Computed values

1. BaGaF5 (P212121): DFT-r2SCAN maximum directional lattice thermal conductivity at 300 K from the Boltzmann transport equation with r2SCAN 1.31 W/m·K
2. ordered GaAs0.5P0.5 (No. 115), temperature: 300: DFT-r2SCAN maximum directional lattice thermal conductivity at 300 K from the Boltzmann transport equation with r2SCAN 40.34 W/m·K, average lattice thermal conductivity κL at 300 K without isotope scattering (Boltzmann transport equation, r2SCAN) 38.09 W/m·K, τ_4ph⁻¹/τ_tot⁻¹ for heat-carrying modes (r2SCAN-BTE, T = 300 K) 8.8 %, phonon mean free path at 50% cumulative lattice thermal conductivity at 300 K (BTE, r2SCAN) 357.6 nm, a-axis lattice thermal conductivity at 300 K (r2SCAN, phonon BTE) 40.34 W/m·K, lattice thermal cond. κ_latt ∥ b (T = 300 K, r2SCAN, Boltzmann eq.) 40.34 W/m·K; vs observed: GaAs0.5P0.5 (alloy, F-43m): thermal conductivity = 0.14 W/(cm K) (polycrystal, 273 K, Te-, Se- or Si-doped, n = 2-4e18 cm-3)
3. Mg2CdZnO4 (I-42m): DFT-r2SCAN maximum directional lattice thermal conductivity at 300 K from the Boltzmann transport equation with r2SCAN 25.48 W/m·K
4. SrCaP2 (P-62m): DFT-r2SCAN maximum directional lattice thermal conductivity at 300 K from the Boltzmann transport equation with r2SCAN 5.54 W/m·K
5. aragonite (calcium carbonate): DFT-r2SCAN maximum directional lattice thermal conductivity at 300 K from the Boltzmann transport equation with r2SCAN 2.54 W/m·K
6. CaAg2GeS4 (No. 111): DFT-r2SCAN maximum directional lattice thermal conductivity at 300 K from the Boltzmann transport equation with r2SCAN 0.79 W/m·K
7. Bi4Te5S (Cm): r²SCAN+rVV10 maximum directional lattice thermal conductivity at 300 K from the Boltzmann transport equation with r2SCAN 1.42 W/m·K
8. Cu2Al2Se3S (No. 5): DFT-r2SCAN maximum directional lattice thermal conductivity at 300 K from the Boltzmann transport equation with r2SCAN 6.01 W/m·K
9. LiRhS2 (No. 164): DFT-r2SCAN maximum directional lattice thermal conductivity at 300 K from the Boltzmann transport equation with r2SCAN 14.57 W/m·K
10. La3ScO6 (No. 206), temperature: 300, grain: 20: DFT-r2SCAN maximum directional lattice thermal conductivity at 300 K from the Boltzmann transport equation with r2SCAN 2.62 W/m·K, average lattice thermal conductivity κL at 300 K without isotope scattering (Boltzmann transport equation, r2SCAN) 2.62 W/m·K, τ_4ph⁻¹/τ_tot⁻¹ for heat-carrying modes (r2SCAN-BTE, T = 300 K) 3.6 %, phonon mean free path at 50% cumulative lattice thermal conductivity at 300 K (BTE, r2SCAN) 28.7 nm, a-axis lattice thermal conductivity at 300 K (r2SCAN, phonon BTE) 2.62 W/m·K, lattice thermal cond. κ_latt ∥ b (T = 300 K, r2SCAN, Boltzmann eq.) 2.62 W/m·K
11. LuTiTaO6 (No. 14): DFT-r2SCAN maximum directional lattice thermal conductivity at 300 K from the Boltzmann transport equation with r2SCAN 4.31 W/m·K
12. chalcopyrite MgSnAs2 (I-42d): r²SCAN+rVV10 maximum directional lattice thermal conductivity at 300 K from the Boltzmann transport equation with r2SCAN 13.36 W/m·K
13. Ge3P4 (P-43m): DFT-r2SCAN maximum directional lattice thermal conductivity at 300 K from the Boltzmann transport equation with r2SCAN 24.62 W/m·K, average lattice thermal conductivity κL at 300 K without isotope scattering (Boltzmann transport equation, r2SCAN) 29.89 W/m·K, τ_4ph⁻¹/τ_tot⁻¹ for heat-carrying modes (r2SCAN-BTE, T = 300 K) 6.9 %, phonon mean free path at 50% cumulative lattice thermal conductivity at 300 K (BTE, r2SCAN) 102.7 nm, a-axis lattice thermal conductivity at 300 K (r2SCAN, phonon BTE) 24.62 W/m·K, lattice thermal cond. κ_latt ∥ b (T = 300 K, r2SCAN, Boltzmann eq.) 24.62 W/m·K
14. ordered Mg0.25Zn0.75S (No. 215): r²SCAN+rVV10 maximum directional lattice thermal conductivity at 300 K from the Boltzmann transport equation with r2SCAN 20.88 W/m·K
15. Lu3Au3Sb4 (No. 220): DFT-r2SCAN maximum directional lattice thermal conductivity at 300 K from the Boltzmann transport equation with r2SCAN 0.96 W/m·K
16. Sr3Al2P4 (No. 15): r²SCAN+rVV10 maximum directional lattice thermal conductivity at 300 K from the Boltzmann transport equation with r2SCAN 3.01 W/m·K